| compound | symmetry | system | method | remark | result |
|---|---|---|---|---|---|
| GaTa₃ | P4/mmm, #123 | - | HISS | - | lowest zone-center optical phonon frequency (negative if imaginary) 118.2 cm-1 |
| RbTlO | R3m | - | r2SCAN meta-GGA | - | lowest zone-center optical phonon frequency (negative if imaginary) 61.59 cm-1; orientationally averaged electronic relative permittivity εr,∞ 5.073; long-wavelength index of refraction (isotropic average) 2.252 |
| VMnIrNi | Pmmm | - | DFT (PBEsol) | doubtful | lowest zone-center optical phonon frequency (negative if imaginary) 153.0 cm-1 |
| ZrGa2-type Al₂Ti | - | -2% equibiaxial strain in (100) | PET-MAD-S 1.6 (machine-learned potential) | - | lowest zone-center optical phonon frequency (negative if imaginary) 215.8 cm-1 |
| CeIrSi3 | I4mm | on the lattice of LuIrSi3 | SevenNet-0 (machine-learned potential) | - | lowest zone-center optical phonon frequency (negative if imaginary) 75.92 cm-1 |
| AsAuSb | P3m1, #156 | - | r2SCAN meta-GGA | - | lowest zone-center optical phonon frequency (negative if imaginary) 85.04 cm-1 |
| Pt5AlGe | P4/mmm | - | HSE06 hybrid DFT | - | lowest zone-center optical phonon frequency (negative if imaginary) 70.42 cm-1 |
| CuF₃ | P6₃22, #182 | -3% (101̄0) biaxial strain, out-of-plane dimension fixed | r2SCAN meta-GGA | - | lowest zone-center optical phonon frequency (negative if imaginary) 171.9 cm-1 |
| CuHfNiRh | Pmmm, #47 | -1.6% equibiaxial strain in (001) | GAM | - | lowest zone-center optical phonon frequency (negative if imaginary) 132.2 cm-1 |
| CuAlSnSe4 | I-4 | - | DFT (PBEsol) | - | lowest zone-center optical phonon frequency (negative if imaginary) 64.45 cm-1; average κL at 300 K 3.874 W/m-K; lattice thermal conductivity perpendicular to the c axis at 300 K 3.598 W/m-K; κL along the c axis at 300 K 4.428 W/m-K; lattice thermal conductivity (κxx + κyy + κzz)/3 at 300 K with one isotope per element 3.941 W/m-K |
| CN₅Ti₂W₄ | P3m1, #156 | - | PET-OMat-S (machine-learned potential) | - | lowest zone-center optical phonon frequency (negative if imaginary) 55.67 cm-1 |
| MgSe₆Zn₅ | P3m1, #156 | - | PET-OMAD-S (machine-learned potential) | - | lowest zone-center optical phonon frequency (negative if imaginary) 28.38 cm-1 |
| CeCuGe | P6₃/mmc, #194 | -0.8% equibiaxial strain in (0001) | PET-OMat-S (machine-learned potential) | - | lowest zone-center optical phonon frequency (negative if imaginary) 57.81 cm-1 |
| BiSeBr | P63mc | +2.25% biaxial strain in the (0001) plane | vdW-DF3-opt1 | - | lowest zone-center optical phonon frequency (negative if imaginary) 21.30 cm-1 |
| MnFeInGa | Pmmm | -1% biaxial strain in the (010) plane | DFT (PBEsol) | - | lowest zone-center optical phonon frequency (negative if imaginary) 113.3 cm-1 |
| TlMgInI2Br4 | C2 | - | DFT (PBEsol) | - | lowest zone-center optical phonon frequency (negative if imaginary) 26.01 cm-1; orientationally averaged electronic relative permittivity εr,∞ 4.444; long-wavelength index of refraction (isotropic average) 2.108 |
| AgSSeY | Cmm2, #35 | uniaxial ε_[010] = +2.25%, ε⊥ = 0 | r²SCAN+D3(BJ)-ATM | - | lowest zone-center optical phonon frequency (negative if imaginary) 32.04 cm-1 |
| In2Ga3As4P | I-4m2 | - | r2SCAN meta-GGA | - | lowest zone-center optical phonon frequency (negative if imaginary) 52.39 cm-1; average κL at 300 K 21.65 W/m-K; lattice thermal conductivity perpendicular to the c axis at 300 K 24.82 W/m-K; lattice thermal conductivity (κxx + κyy + κzz)/3 at 300 K with one isotope per element 21.87 W/m-K |
| Ti2ZnIn | P4/mmm | - | HSEsol | - | lowest zone-center optical phonon frequency (negative if imaginary) 146.4 cm-1 |
| GaInMgS₂Te₂ | P1, #1 | - | PET-MAD-S 1.6 (machine-learned potential) | - | lowest zone-center optical phonon frequency (negative if imaginary) 69.75 cm-1 |
| BGa₂InSb₄ | Pm, #6 | - | r2SCAN meta-GGA | - | lowest zone-center optical phonon frequency (negative if imaginary) 34.94 cm-1 |
| IrLu₂Ni₃ | R3̄m, #166 | - | r2SCAN meta-GGA | - | lowest zone-center optical phonon frequency (negative if imaginary) 88.76 cm-1 |
| HfIrMgTl | F4̄3m, #216 | in the unit cell of MgHfIrAl | PBEsol+D3(BJ)-ATM | - | lowest zone-center optical phonon frequency (negative if imaginary) 156.2 cm-1; orientationally averaged electronic relative permittivity εr,∞ 18.57; long-wavelength index of refraction (isotropic average) 4.310; birefringence Δn (ne − no) 0.000 |
| Al₂F₆MoNa | Fm3̄m, #225 | - | DFT (PBEsol) | - | lowest zone-center optical phonon frequency (negative if imaginary) -156.7 cm-1 |